ScSb3Se3Te3 [Pm] by r2SCAN+rVV10 (remark: without LO-TO splitting) => ω_max(Γ) 231 cm^-1
K2NaInI4 [P2/m], +1.5% axial strain along [010] at fixed cross-section by DFT (r2SCAN) (remark: without LO-TO splitting) => ω_max(Γ) 129 cm^-1
Zr2RuHg [P4/mmm] by hybrid DFT (HSE06) => mean atomic volume 19.3 A^3/atom
RuWN [Imma] by BEEF-vdW => mean atomic volume 12.0 A^3/atom
ordered Sn0.5Si0.5O2 [I-4], (001)-plane biaxial strain: +1.5% by MACE-MPA-0 (machine-learned potential) => mean atomic volume 18.9 A^3/atom
B3N2P [Imm2] by AM05 => calculated direct band gap 0.434 eV
Ru5Ge [P2/m], +1% axial strain in the [010] direction by hybrid DFT (HSE06) (remark: without LO-TO splitting) => ω_max(Γ) 273 cm^-1
Pt2NiCuAl2 [R3m], shear strain of +4.5% between the [1-100] and [11-20] directions by hybrid DFT (HSE06) => average DOS within approximately ±0.2 eV of the Fermi level 0.301 states/eV per atom, ΔE vs. the undeformed cell 0.657 meV atom⁻¹, tangential stress 0.243 GPa